First-principles data

Q: What does optB88-vdW give for the (111) surface plane of fluorite-type PbF2 (10.2 Å thick film) (remark: doubtful: the cell isn't fully relaxed)?
A: The ionization energy is 6.8 eV.